First-principles data

Q: What does HSE06-D3(BJ)//r2SCAN+rVV10 give for the reaction In* + 3 F* + 3 Sn(acac)2(g) → In vacancy + In(acac)3(g) + 3 SnF(acac)(g) at a top In atom (originally bonded to 3 O and 3 F) on fluorinated bixbyite In2O3(111), with 3.4 F per nm² (1.78 nm² cell) (remark: r2SCAN+rVV10 missed its lab check on which materials etch)?
A: The net reaction energy per atom removed is 3.88 eV.

Task: estimate the DFT-r2SCAN result for TaP (I4₁md) (remark: not checked against measurements).
Answer: bulk ballistic conductance per unit area along [001] at room temperature 0.0235 ×10¹⁵ S/m²